formula	space group	method	result
rhombohedral Pt3IrBa8	R-3m	r2SCAN+rVV10	mean Bader charge (Ba) 0.88 e; mean Bader charge (Ir) -1.95 e; mean Bader charge (Pt) -1.70 e
C2H5CuO4P	P21/c	r2SCAN+rVV10	mean Bader charge (Cu) 1.28 e; mean Bader charge (H) 0.30 e; mean Bader charge (C) -0.41 e; mean Bader charge (P) 3.69 e; mean Bader charge (O) -1.41 e
tetragonal Sn3GaCu4La2	P-4m2	r2SCAN	mean Bader charge (La) 1.51 e; mean Bader charge (Cu) -0.44 e; mean Bader charge (Ga) -0.18 e; mean Bader charge (Sn) -0.36 e
monoclinic Ta2O9Te2	P2_1/c	r2SCAN	mean Bader charge (Ta) 3.09 e; mean Bader charge (Te) 2.45 e; mean Bader charge (O) -1.23 e
orthorhombic NiCaC2	Amm2	r2SCAN	mean Bader charge (Ca) 1.46 e; mean Bader charge (Ni) 0.20 e; mean Bader charge (C) -0.83 e
monoclinic Bi2In5	C2/m	r2SCAN+rVV10	mean Bader charge (In) 0.15 e; mean Bader charge (Bi) -0.38 e
hexagonal AlMo2ScC2	P6_3/mmc	r2SCAN	mean Bader charge (Sc) 1.67 e; mean Bader charge (Mo) 0.52 e; mean Bader charge (Al) 0.49 e; mean Bader charge (C) -1.60 e
tetragonal Pt6VSc	P4/mmm	r2SCAN	mean Bader charge (Sc) 1.72 e; mean Bader charge (V) 1.44 e; mean Bader charge (Pt) -0.53 e